DFT results

Compound	Space group	Case	Functional	Remark	Result	experiment
Li3TaO4	I-42m	-	RPA@r²SCAN	-	formation enthalpy -2.63 eV per atom	-
Pb2Mg2S3Se	R-3m	-	r²SCAN	-	volume 22.7 Å^3/atom	-
RbNaHgF6	P312	-	HISS+SOC	doubtful	calculated minimum direct band gap 1.501 eV	-
CaWO4	I41/a	-3% uniaxial strain along [001]	GGA-PBEsol	-	wavenumber of the lowest-lying optical phonon at the Brillouin zone centre (negative if imaginary) 83.08 cm-1	-
LiZrSe2	P-3m1	-	MACE-MPA-0 (machine-learned potential)	-	wavenumber of the lowest-lying optical phonon at the Brillouin zone centre (negative if imaginary) 128.1 cm-1	-
YZrIr2Ga	F222	-	r²SCAN	-	unit cell dimension a 5.753 Å; b-axis lattice constant 5.755 Å; length of lattice vector c 11.92 Å; mass density 10.67 g/cm3; mean nearest-neighbour (NN) spacing 2.718 Å; average distance d_avg from Ga to the 8 nearest atoms 2.763 Å	-
rock-salt ZnTe	Fm-3m	-	r²SCAN	-	D(E) averaged from about 0.2 eV below to about 0.2 eV above EF 0.465 states/eV per atom; ⟨vF⟩ 6.199 10⁵ m/s; energy relative to zinc blende 341.3 meV/atom	-
Nb3Ag2	I4/mmm	-	r²SCAN	-	mass density 9.286 g/cm3; mean nearest-neighbour (NN) spacing 2.811 Å; unit cell dimension a 3.374 Å; length of lattice vector c 15.53 Å; average nearest-neighbor distance at the 14-coordinate Ag site 3.042 Å	-
LiICl2	P63/mmc	-	r²SCAN	-	harmonic mean of the directional hole effective masses 0.947 m₀	-
TaZr2TiN4	Pmm2	using the HfZr2TiN4 cell parameters	HSE06	-	D(E) averaged from about 0.2 eV below to about 0.2 eV above EF 0.318 states/eV per atom	-
Ni5PtCu4Ga2	C2/m	-	GGA-PBEsol	-	formation enthalpy -0.20 eV per atom	-
ScGaF6	R-3	-	GGA-PBEsol	-	formation enthalpy -3.31 eV per atom	-
NaLaRuH6	F-43m	-	GGA-PBEsol	-	formation enthalpy -0.55 eV per atom	-
rhombohedral perovskite KNbO3	-	under biaxial strain of +1% in the (10-10) plane	GGA-PBEsol	-	wavenumber of the lowest-lying optical phonon at the Brillouin zone centre (negative if imaginary) 101.0 cm-1; κl,avg (300 K) 7.712 W/m·K; phonon thermal conductivity perpendicular to the c-axis at room temperature 7.804 W/m·K; phonon thermal conductivity along the c-axis at room temperature 7.526 W/m·K; mean κ_lat of the monoisotopic crystal at room temperature 7.749 W/m·K	unstrained KNbO3 (orthorhombic, Amm2): thermal conductivity = 4 W/(m K)
Lu2RhNi	P4/mmm	-	GGA-PBEsol	-	mass density 12.01 g/cm3; mean nearest-neighbour (NN) spacing 2.836 Å; unit cell dimension a 3.257 Å; length of lattice vector c 6.666 Å; average nearest-neighbor distance at the 8-coordinate Lu site 2.843 Å	-
Cd3ZnSe3Te	Pm	under biaxial strain of -2.4% in the (010) plane	Stillinger-Weber (force field)	without LO-TO splitting	ω_max(Γ) 310 cm-1	-